{"compound": "O vacancy near the interface of amorphous Al2O3 on cubic bixbyite In2O3(001)", "system": "1.2 Å into the amorphous Al2O3 from interface 1, at a site bonded to 2 Al + 1 In", "method": "r²SCAN", "remark": "one site in one model; shallow levels aren't counted; a lower structure may be missing", "thermodynamically stable charge state for all Fermi levels in the gap of bixbyite In2O3 [e]": 2}